According to r2SCAN meta-GGA, La$_{4}$Pt$_{4}$Bi$_{3}$Sb in No. 44 (remark: without LO-TO splitting) has a highest phonon wavenumber at q = 0 (without LO–TO splitting) of 190 cm-1.

At the r2SCAN meta-GGA level, KRbLaYTe$_{4}$ in No. 10 shows a density ρ of 4.626 g/cm^3, a ⟨d$_{NN}$⟩ of 3.269 Å, a unit cell dimension a of 8.009 Å, a lattice parameter b of 4.623 Å, a c of 8.781 Å and a conventional-cell β of 107.7 degrees.

According to SG4, Ca$_{6}$Si$_{2}$O in No. 225 (remark: without LO-TO splitting) has a highest phonon wavenumber at q = 0 (without LO–TO splitting) of 359 cm-1.

At the rMS-RPBEl level, HfPt4Se9Te in P3m1 (remark: doubtful: it includes the strain energy of another functional's geometry) shows an E$_{form}$ of -0.45 eV/atom.